DFT results

crystal & symmetry & system & method & remark & work function φ [eV] \\
\hline
intermetallic Pt$_6$Ni$_2$Al & - & (001)-oriented film, thickness ≈ 8 Å, indices referred to the ordered cell, Pd substituted for the outermost Pt & DFT-LDA & doubtful & 5.11 \\
intermetallic YNi$_2$Cu (11$\bar{2}$0) surface & R$\bar{3}$m, No. 166 & 6.1 Å thin film & SOGGA & - & 4.12 \\
intermetallic RuRh$_2$Pt (100) surface & I$\bar{4}$m2, No. 119 & 3.8 Å thin film & HSE06 hybrid DFT & - & 5.25 \\
VMoRu & P4/nmm & (100) surface, 4.5 Å film & BEEF-vdW & doubtful & 4.24 \\
intermetallic Zr$_3$CoNi$_2$Al$_3$ & - & (10$\bar{1}$0)-oriented film, thickness ≈ 12 Å, indices referred to the ordered cell, Fe substituted for the outermost Ni & r2SCAN meta-GGA & doubtful & 3.74 \\
Ca$_2$Sn$_2$AsP (110) surface & P4mm, No. 99 & 5.9 Å thin film & r2SCAN meta-GGA & - & 4.01 \\
intermetallic Pd$_2$AuGa$_2$ (100) surface & P4/mbm, No. 127 & 7.1 Å thin film & HSE03+SOC & - & 4.64 \\
intermetallic BaMgBi$_2$ (100) surface & P4/nmm, No. 129 & 7.0 Å thin film & DFT (PBEsol) & - & 3.84 \\
intermetallic Mg$_4$Au$_2$In (10$\bar{1}$1) surface & R$\bar{3}$m, No. 166 & 4.0 Å thin film & r2SCAN meta-GGA & - & 3.23 \\
intermetallic NiAgCu$_2$ (100) surface & I4/mmm, No. 139 & 5.6 Å thin film & HSE06 hybrid DFT & doubtful: the k-mesh, or the interpolation on it, may be too coarse & 4.31 \\
zirconium titanium oxide (Zr$_6$Ti$_{12}$O) & R$\bar{3}$m, No. 166 & (11$\bar{2}$0) slab, 9.0 Å thin film & GAM & - & 3.17 \\
USiSe (100) surface & I4/mmm, No. 139 & 7.7 Å thin film & r2SCAN meta-GGA & - & 4.24 \\
TaWN & P31m & (10-10) surface, 4.5 Å film & HSE06 hybrid DFT & - & 3.90 \\
intermetallic VPt$_8$ & - & (110)-oriented film, ~12 Å thick & DFT (PBEsol) & - & 5.53 \\
tungsten molybdenum carbide (WMoC$_2$) & Imm2, No. 44 & (100) slab, 7.2 Å thin film & HSE06 hybrid DFT & - & 4.45 \\
CaRhPtGa2 & P4/nmm & (100) surface, 8.5 Å film & v2-sregTM & - & 4.10 \\
intermetallic Re$_3$Ru (100) surface & Imm2, No. 44 & 6.8 Å thin film & r2SCAN meta-GGA & - & 4.57 \\
intermetallic Hf$_4$RuZn$_3$ (110) surface & P4/mmm, No. 123 & 4.6 Å thin film & HSE06 hybrid DFT & - & 4.22 \\
sodium nickel oxide (NaNiO$_2$) & P2$_1$/c, No. 14 & (110) slab, 11.7 Å thin film & DFT (PBEsol) & - & 3.71 \\
tantalum niobium carbide (Ta$_4$NbC$_5$) & - & (001)-oriented film, approx. thickness 9 Å, Hf instead of the outermost Ta & DFT (PBEsol) & - & 3.46 \\
YZrGe & P4/nmm & (100) surface, 8.3 Å film & r2SCAN meta-GGA & - & 3.43 \\
SrPtAuSn2 & P4/nmm & (100) surface, 9.4 Å film & r2SCAN meta-GGA & - & 3.99 \\
ZrCoCu2 & I4/mmm & (100) surface, 3.6 Å film & r2SCAN meta-GGA & - & 3.61 \\
intermetallic Ca$_3$Ag$_2$Zn (101) surface & P4/mmm, No. 123 & 13.8 Å thin film & HSE06 hybrid DFT & - & 3.09 \\